Calculated properties

formula	symmetry	system	theory	result
In2BaSiSe2S4	P31, #144	-	HSE06+D3	computed E_g^dir 3.01 eV; computed band gap with SOC 2.99 eV; crystal density 4.52 g/cm^3; decomposition energy (negative if stable) 34 meV per atom
Al7Ga2Fe35Si26	R-3, #148	neutral Fe vacancy (V_Fe), Fe-rich chemical potentials	DFT (r2SCAN)	ΔE_f 0.9 eV